formula	symmetry	case	theory	remark	calculated Eg [eV]
Ru6Al5P	Immm	(001) surface, 6.3 Å film	r²SCAN+D3(BJ)-ATM	-	0.0
Sc4IrCu2Al	R-3m	(10-10) surface, 4.0 Å film	hybrid DFT (HSE06)	-	0.0
Sc₆Ge₂PTe₃	C2/m, no. 12	-	hybrid DFT (HSE06)	-	0.0
Hf₂CrIn	P4/mmm, no. 123	-	hybrid DFT (HSE06)	-	0.0
CdNiF4	-	(010) film, about 10 Å thick ({110} on the underlying tetragonal axes), with H for the outermost F	hybrid DFT (HSE06)	doubtful	1.7
(110)-oriented MoRh₃Al₂ surface	P4/mmm, no. 123	6.1 Å film	hybrid DFT (HSE06)	-	0.0
Ti₄IrCu	-	(110)-oriented slab, about 8 Å thick, with Ag for the outermost Cu	hybrid DFT (HSE06)	-	0.0
(100)-oriented Fr₂SnI₄ surface	I4/mmm, no. 139	9.2 Å film	HISS	-	1.9